| formula | system | functional | remark | result |
|---|---|---|---|---|
| amorphous In-Zn-O with In:Zn = 2:1 | In atom (bonded to 5 O at 2.04 to 2.33 Å), quenched structure 3, no defects | HSE06 on r²SCAN geometries | such values missed their lab check, which had only other elements; a learned potential made the glass | C_Q (e²qQ/h) of ¹¹⁵In -252 MHz |
| a-In–Ga–Zn–O with cation ratio In:Ga:Zn = 3:1:1 | In atom (bonded to 6 O; 3.66 Å from the defect) at an O vacancy with one H 2.9 Å away (charge -1; as H on metal; the missing O was bonded to 2 In, 1 Ga and 1 Zn; the metals nearest to the vacant site are Ga at 1.4 Å, In at 2.0 Å, In at 2.2 Å, Zn at 2.4 Å and Ga at 3.2 Å) | DFT (r2SCAN) | such values missed their lab check, which had only other elements; a learned potential made the glass; the structure isn't a minimum in HSE06; it may ionize in a larger cell; metals trap two of the electrons, and in HSE06 such forms are almost never as stable as charge +1 | C_Q (e²qQ/h) of ¹¹⁵In 257 MHz; quadrupole asymmetry parameter η 0.56 |
| a-In–Ga–Zn–O with cation ratio In:Ga:Zn = 2:1:2 | In atom (bonded to 6 O; 2.65 Å from the defect) at interstitial H (charge +1; as a hydroxyl; nearest metals Zn at 2.5 Å, Zn at 2.5 Å, Ga at 2.5 Å, In at 2.7 Å and In at 3.2 Å) | DFT (r2SCAN) | such values missed their lab check, which had only other elements; a learned potential made the glass | C_Q (e²qQ/h) of ¹¹⁵In -129 MHz; quadrupole asymmetry parameter η 0.83 |
| amorphous In-Zn-O with In:Zn = 1:2 | In atom (bonded to 5 O; 3.60 Å from the defect) at interstitial H (charge -1; as H on metal; nearest metals Zn at 1.6 Å, In at 1.8 Å, Zn at 2.3 Å, Zn at 3.3 Å and In at 3.4 Å) | HSE06 on r²SCAN geometries | such values missed their lab check, which had only other elements; a learned potential made the glass; usually not the lowest form at this charge; the sign means little, as η is near 1 | C_Q (e²qQ/h) of ¹¹⁵In -148 MHz |